Task: estimate the r2SCAN result for Hg2Zn3S4Se (space group Imm2) (remark: without LO-TO splitting).
Answer: highest Γ-point phonon frequency 308 cm⁻¹

Q: What does PBEsol give for TiNiGe (titanium nickel germanide) (space group #62) (-2% axial strain in the [010] direction) (remark: without LO-TO splitting)?
A: The highest Γ-point phonon frequency is 323 cm⁻¹.